Simulation summary

When a 2D sheet of CuSn$_3$O$_4$ (in-plane uniaxial ε = +6%, ⊥ shortest lattice translation) is calculated with PBEsol, the density of states within about 0.2 eV of the Fermi level is 0.232 states/eV per atom, the spin polarisation near the Fermi level is 3.26 %, the energy relative to the unstrained cell is 27.14 meV/atom and the uniaxial stress, positive in tension is 4.011 N/m. When TiSnTe$_4$ [P3m1] is calculated with PBE+D3(BJ), the density of states within about 0.2 eV of the Fermi level is 0.581 states/eV per atom. We ran PBE on ordered Hf$_{0.75}$Ti$_{0.25}$N [Pmm2] (-2.25% [001] uniaxial strain, lateral dimensions fixed) (remark: doubtful) and found that its density of states within about 0.2 eV of the Fermi level is 0.295 states/eV per atom. When LaAgBiSb [P4/nmm] is calculated with PBE, the density of states within about 0.2 eV of the Fermi level is 0.279 states/eV per atom, the shear modulus (Hill average) is 30.18 GPa, the Young's modulus (Hill average) is 77.13 GPa, the elastic constant C11 is 102.9 GPa, the elastic constant C12 is 45.91 GPa and the elastic constant C13 is 42.09 GPa. When Li$_2$RhGa [F-43m] is calculated with rSCAN, the density of states within about 0.2 eV of the Fermi level is 0.317 states/eV per atom and the mean Fermi velocity is 8.116 10⁵ m/s. When TiSSe [P3m1] is calculated with PBE+D3(BJ), the density of states within about 0.2 eV of the Fermi level is 0.253 states/eV per atom, the mean Fermi velocity is 3.642 10⁵ m/s, the shear modulus (Hill average) is 31.62 GPa, the Young's modulus (Hill average) is 76.33 GPa, the elastic constant C11 is 126.6 GPa and the elastic constant C12 is 27.12 GPa. We ran optB88-vdW on MgAu$_4$Sn [F-43m] and found that its density of states within about 0.2 eV of the Fermi level is 0.379 states/eV per atom. We ran PBE on Fe$_3$Co$_2$Ni [Cmmm] (biaxial ε$_∥$ = -1%, (001) plane) and found that its density of states within about 0.2 eV of the Fermi level is 0.942 states/eV per atom, its spin polarisation near the Fermi level is -71.74 %, its largest spin moment on one atom is 2.736 μB, its energy relative to the unstrained cell is 0.363 meV/atom and its mean in-plane stress, positive in tension is -0.638 GPa. When Sr$_2$AlBiO$_6$ [P4/mmm] (cell parameters taken from Sr$_2$AlTaO$_6$) is calculated with PBEsol, the density of states within about 0.2 eV of the Fermi level is 0.030 states/eV per atom. We ran PBEsol on Zr$_2$Si [I4/mcm] and found that its density of states within about 0.2 eV of the Fermi level is 0.548 states/eV per atom. When Zr$_2$Nb$_3$N$_5$ [R-3m] is calculated with r2SCAN+D3(BJ)-ATM, the density of states within about 0.2 eV of the Fermi level is 0.417 states/eV per atom. We ran r2SCAN on ordered Nb$_{0.5}$Ta$_{0.5}$C [R-3m] (cell parameters taken from HfTaC$_2$) and found that its density of states within about 0.2 eV of the Fermi level is 0.344 states/eV per atom and its mean Fermi velocity is 7.330 10⁵ m/s. We ran PBEsol on IrRhCo2 [R-3m] and found that its density of states within about 0.2 eV of the Fermi level is 1.482 states/eV per atom, its mean Fermi velocity is 3.400 10⁵ m/s, its spin polarisation near the Fermi level is -17.43 % and its largest spin moment on one atom is 1.714 μB. We ran r2SCAN on PdAuSn$_8$ [C222] and found that its density of states within about 0.2 eV of the Fermi level is 0.368 states/eV per atom. When IrNiGeSi [Pmn2$_1$] is calculated with PBEsol, the density of states within about 0.2 eV of the Fermi level is 0.182 states/eV per atom. We ran PBE on TiTaGe$_2$ [Pmm2] and found that its density of states within about 0.2 eV of the Fermi level is 0.470 states/eV per atom and its mean Fermi velocity is 5.828 10⁵ m/s. We ran PW91 on hcp Ru (biaxial ε$_∥$ = -0.8%, (10-10) plane) and found that its density of states within about 0.2 eV of the Fermi level is 0.813 states/eV per atom, its mean Fermi velocity is 6.741 10⁵ m/s, its energy relative to the unstrained cell is 3.509 meV/atom and its mean in-plane stress, positive in tension is -5.458 GPa. When HfTaTi$_2$Si$_4$ [Pmm2] (under 3 GPa pressure) is calculated with PBEsol, the density of states within about 0.2 eV of the Fermi level is 0.583 states/eV per atom. When a 2D sheet of ordered HfS$_{0.5}$SeTe$_{0.5}$ (both in-plane lattice constants changed by +1.6%) is calculated with PBEsol (remark: doubtful), the density of states within about 0.2 eV of the Fermi level is 0.073 states/eV per atom. We ran r2SCAN on Li$_5$In$_4$ [P-3m1] (uniaxial [11-20] strain of +2.4%) and found that its density of states within about 0.2 eV of the Fermi level is 0.161 states/eV per atom, its energy relative to the unstrained cell is 1.789 meV/atom and its uniaxial stress, positive in tension is 1.577 GPa. When AuSn$_2$Sb$_2$ [Aea2] (biaxial ε$_∥$ = +2%, (001) plane) is calculated with optB88-vdW (remark: doubtful), the density of states within about 0.2 eV of the Fermi level is 0.484 states/eV per atom. We ran PBEsol on Mn$_2$AlAs$_3$ [P-6m2] (under 3 GPa pressure) (remark: doubtful) and found that its density of states within about 0.2 eV of the Fermi level is 0.760 states/eV per atom and its spin polarisation near the Fermi level is -30.87 %. We ran PW91 on ZrNi$_4$Zn [F-43m] (uniaxial [001] strain of +0.8%) and found that its density of states within about 0.2 eV of the Fermi level is 0.612 states/eV per atom. We ran PBE on In2CeAs2 [P-3m1] (on the lattice of Li2CeAs2) and found that its density of states within about 0.2 eV of the Fermi level is 1.046 states/eV per atom. We ran r2SCAN on NaAg4Sb2 [R-3m] and found that its density of states within about 0.2 eV of the Fermi level is 0.279 states/eV per atom. We ran r2SCAN on WVO$_4$ [I-4m2] and found that its density of states within about 0.2 eV of the Fermi level is 0.334 states/eV per atom. When Hf$_2$NiCu [Amm2] (biaxial ε$_∥$ = -1%, (001) plane) is calculated with PBE, the density of states within about 0.2 eV of the Fermi level is 0.979 states/eV per atom, the mean Fermi velocity is 2.172 10⁵ m/s, the energy relative to the unstrained cell is 1.616 meV/atom and the mean in-plane stress, positive in tension is -2.220 GPa. We ran vdW-DF-C09 on FeNi$_2$O$_3$ [P-3m1] (+1.6% equibiaxial strain in (10-10), other strain components zero) (remark: not the ground state) and found that its density of states within about 0.2 eV of the Fermi level is 1.007 states/eV per atom, its spin polarisation near the Fermi level is -43.02 %, its largest spin moment on one atom is 3.629 μB, its energy relative to the unstrained cell is 4.566 meV/atom and its mean in-plane stress, positive in tension is 5.146 GPa. We ran PBEsol on Li$_2$Pd [P6/mmm] and found that its density of states within about 0.2 eV of the Fermi level is 0.239 states/eV per atom and its mean Fermi velocity is 8.368 10⁵ m/s. When KGeAsCl2 [P-6m2] is calculated with LAK, the density of states within about 0.2 eV of the Fermi level is 1.055 states/eV per atom. We ran PBEsol on NiAs-type CrTe [P6$_3$/mmc] (biaxial ε$_∥$ = -3%, (0001) plane) and found that its density of states within about 0.2 eV of the Fermi level is 0.736 states/eV per atom, its mean Fermi velocity is 3.610 10⁵ m/s, its spin polarisation near the Fermi level is 26.27 %, its largest spin moment on one atom is 2.915 μB, its energy relative to the unstrained cell is 13.74 meV/atom and its mean in-plane stress, positive in tension is -3.263 GPa. When unstrained CrTe (NiAs type, P63/mmc) is measured, the ordered moment is 2.45 μB (for Cr). We ran r2SCAN on HfWMo2N4 [P3m1] (at 7.5 GPa) and found that its density of states within about 0.2 eV of the Fermi level is 0.336 states/eV per atom.